1. Nb6WPd (I4/mmm): HSE calculated band gap 0.00 eV
2. Al2PAs (C2), neutral P vacancy (V_P) (site 1 of 3), 36-atom cell: BLYP+D3 calculated widest gap near the Fermi level 0.726 eV, calculated gap between filled and empty levels 0.000 eV
3. Nb3Ir (Pm-3n), Re substituting for Nb, 1 in 24: HSE density of states within about 0.4 eV of the Fermi level 0.512 states/eV per atom
4. Sr3Cu2Zn2Sb4 (P-3m1), Ga dopant on a Zn site (Ga_Zn), 1 in 6: SevenNet-l3i5 (machine-learned potential) substitution energy 0.17 eV
5. InGaAsSb (Cm), (010) surface, 8.6 Å film: LDA ionization energy 4.89 eV
6. Pt3Sn (P6_3/mmc), (10-10) surface, 9.8 Å film: r²SCAN work function 4.67 eV
7. Zr3Sn (Cmcm), (001) surface, 10.3 Å film: MGGAC density of states within about 0.2 eV of the Fermi level 1.096 states/eV per atom
8. K2ScRuO6 (Fm-3m), Sr dopant on a K site (Sr_K), 1 in 8: GGA-PBEsol (remark: doubtful) substitution energy -3.96 eV
9. SiC (Amm2): HISS calculated smallest direct gap 1.518 eV; vs expt.: SiC (cubic, F-43m): smallest direct gap = 6.0 eV (300 K)
10. BaCa2RuFe2O9 (P3m1): SevenNet-0 (machine-learned potential) (remark: doubtful: the cell and its end members may not have kept one structure) energy of mixing from Ba3RuFe2O9 and Ca3RuFe2O9 in the P-3m1 structure 3.468 meV/atom
11. GeSi2 (I4_1/amd), neutral Ge vacancy (V_Ge), 30-atom cell: GGA-PBEsol calculated gap between filled and empty levels 0.000 eV
12. In4AsSb3 (P-1), neutral In-on-Sb antisite (site 2 of 2), 32-atom cell: AM05 density of states within about 0.4 eV of the Fermi level 0.499 states/eV per atom
13. Zr5Ga2Sb (Fmmm), Sn dopant on a Sb site (Sn_Sb), 1 in 4: optB88-vdW (remark: doubtful: it includes the strain energy of another functional's geometry) substitution energy 0.59 eV
14. YSc2AlC (P4/mmm), Zr dopant on an Y site (Zr_Y), 1 in 8: HSE (remark: doubtful: the average over energy may be far from the value at the Fermi level itself, and can even change the other way) density of states within about 0.4 eV of the Fermi level 0.184 states/eV per atom
15. Zn2SnSiAs4 (I-42m): PET-OMat-S (machine-learned potential) shear modulus (Hill average) 33.89 GPa, Young's modulus (Hill average) 85.25 GPa, elastic constant C11 90.33 GPa, elastic constant C12 43.44 GPa, elastic constant C13 43.78 GPa, elastic constant C33 85.48 GPa
16. MnGa2O4 (C2/m), (010) surface, 7.5 Å film: HSE (remark: not the ground state) electron affinity 3.26 eV